Simulation summary

- amorphous SiO2 slab with 2.1 –OSiMe3/nm² and 2.1 OH/nm² on its surface, C atom (in C7H6O; bonded to 3 C) of reacted benzaldehyde (turned into C8H9O (with CH3 from the slab, on Si)), surface concentration Γ = 0.69 nm⁻²: r2SCAN on r2SCAN+rVV10 geometries (remark: one small patch, and a learned potential made the glass; the surface is metastable, as it has a lower form; other products may be lower) Bader charge on C in the ground state -0.06 e, final-state Bader charge of C, including the core-hole charge -1.23 e, adsorbate Bader electron gain in the core-hole state (overstates charge transfer) 0.19
- a-InGaO (In:Ga = 2:1), O atom (bonded to 2 In and 1 Ga; 2.91 Å from the defect) at an O vacancy (charge 0; the missing O was bonded to 1 In and 2 Ga; nearest metals In at 1.8 Å, Ga at 1.8 Å, Ga at 2.7 Å, Ga at 3.0 Å and In at 3.6 Å): r²SCAN (remark: not checked against measurements; a learned potential made the glass; the structure isn't a minimum in HSE06; it may ionize in a larger cell; with the core hole its sign may differ) O 1s BE shift (initial state only) vs. mean O BE of the defect-free film -0.06 eV, initial-state contribution to the O 1s binding energy shift, referenced to the same atom with no defect present 0.42 eV
- SnCl2 + Si2Cl6 → Sn(SiCl3)Cl + SiCl4 (silylation, gas phase): ωB97X-D3(BJ) entropy of activation at 298 K with respect to the free reactants (singlet channel, 1 bar standard state) -183.9 J/(mol K), ZPE correction to the singlet barrier height measured from the isolated reactants 1.1 kJ/mol
- tetragonal hafnium(IV) oxide (HfO2) (P4_2/nmc), oxygen-site selenium: r²SCAN (remark: this charge state isn't settled) d_min(Se–O), q = +6 1.73 angstrom, off-center displacement of Se (charge state +6) 1.59 angstrom, d_min(Se–O), q = +2 1.87 angstrom, off-center displacement of Se (charge state +2) 0.45 angstrom, d_min(Se–Hf), q = 0 2.47 angstrom, off-center displacement of Se (charge state 0) 0.38 angstrom